MnPt2Zn8 [Immm] was studied in r2SCAN (remark: not the ground state), where its density of states within about 0.4 eV of the Fermi energy equals 0.310 states/eV per atom, its spin polarization P close to the Fermi level equals -10.11 % and its largest on-site spin moment equals 3.784 μB.
WTi2VO8 [Cmmm] was studied in vdW-DF-cx (remark: not the ground state), where its density of states within about 0.4 eV of the Fermi energy equals 0.478 states/eV per atom, its spin polarization P close to the Fermi level equals 46.08 % and its largest on-site spin moment equals 1.919 μB.
Within rSCAN, a Pb-for-Ti substitution in TiAl3N4 [I4/mmm] (x_Pb = 20%) is found to have a density of states within about 0.4 eV of the Fermi energy of 0.273 states/eV per atom.
YSc6Se8 [I4/mmm] was studied in r2SCAN, where its density of states within about 0.4 eV of the Fermi energy equals 0.525 states/eV per atom.
Within LDA, Mg3Y3AuCu2 [P31m] is found to have a density of states within about 0.4 eV of the Fermi energy of 0.866 states/eV per atom.
A Pb-for-Cu substitution in L11 PtCu [R-3m] (on 1 of 16 sublattice sites) was studied in r2SCAN+rVV10, where its density of states within about 0.4 eV of the Fermi energy equals 0.470 states/eV per atom.
IrPt [P4/nmm] was studied in MS-B86bl (remark: doubtful: the average over energy may be far from the value at the Fermi level itself, and can even change the other way), where its density of states within about 0.4 eV of the Fermi energy equals 1.126 states/eV per atom.
Within HSE12, a neutral Pt-site vacancy in LaPt2Al3 [P6/mmm] (36-atom supercell) is found to have a density of states within about 0.4 eV of the Fermi energy of 0.390 states/eV per atom.
Within MS1, BaPtAl6 [P4/mmm] is found to have a density of states within about 0.4 eV of the Fermi energy of 0.292 states/eV per atom.
Within PBEsol, a Ni-for-Ir substitution in Mg4IrPtSn2 [P-6m2] (on 1 of 4 sublattice sites) is found to have a density of states within about 0.4 eV of the Fermi energy of 0.228 states/eV per atom.
Within PBEsol, PdIn2 [I4/mcm] is found to have a density of states within about 0.4 eV of the Fermi energy of 0.418 states/eV per atom.
Within PBEsol+D3(BJ)-ATM, a neutral Bi-site vacancy in UBiTe [P4/nmm] (24-atom supercell) is found to have a density of states within about 0.4 eV of the Fermi energy of 2.314 states/eV per atom, a spin polarization P close to the Fermi level of 87.86 %, a net spin magnetic moment per cell of 21.33 μB and a largest on-site spin moment of 2.386 μB.